First-principles data

Crystal; System; Functional; Remark; Result
amorphous Ga-Zn oxide (Ga:Zn = 1:1); "O atom (bonded to 1 Ga and 2 Zn; 2.99 Å from the defect) (the lower in coupling of 2 such) at an O vacancy holding one H (charge -1; as H on metal; the missing O was bonded to 2 Ga and 2 Zn; nearest metals Zn at 1.9 Å, Ga at 2.1 Å, Ga at 2.1 Å, Zn at 2.2 Å and Zn at 3.2 Å)"; HSE06 on r2SCAN geometries; "such values missed their lab check; a learned potential made the glass; metals trap two of the electrons, and in HSE06 such forms are almost never as stable as charge +1; the sign means little, as η is near 1"; ¹⁷O C_Q -4.86 MHz
amorphous-phase InGaZnO4; O atom (bonded to 1 In, 2 Ga and 1 Zn at 1.87 to 2.49 Å), defect-free, melt-quenched sample 3; HSE06 on r2SCAN geometries; "such values missed their lab check; a learned potential made the glass; the sign means little, as η is near 1"; ¹⁷O C_Q 3.23 MHz
amorphous multicomponent oxide with In, Ga and Zn cations in a mole ratio of 3:1:1; "O atom (bonded to 2 In and 2 Zn; 3.10 Å from the defect) at interstitial H (charge -1; as H on metal; nearest metals Zn at 1.6 Å, Zn at 1.7 Å, In at 2.6 Å, In at 2.7 Å and In at 3.5 Å)"; DFT (r2SCAN); "such values missed their lab check; a learned potential made the glass; usually not the lowest form at this charge; includes a lasting rearrangement of the glass"; "¹⁷O C_Q -1.81 MHz; electric field gradient asymmetry parameter 0.68"
amorphous multicomponent oxide with In, Ga and Zn cations in a mole ratio of 1:1:2; "O atom (bonded to 1 In, 1 Ga and 2 Zn; 3.23 Å from the defect) at an O vacancy (charge 0; the missing O was bonded to 1 In, 1 Ga and 2 Zn; nearest metals In at 1.5 Å, Zn at 2.2 Å, Zn at 2.3 Å, Ga at 2.7 Å and Zn at 3.5 Å)"; LAK on r2SCAN geometries; "such values missed their lab check; a learned potential made the glass"; ¹⁷O C_Q 2.74 MHz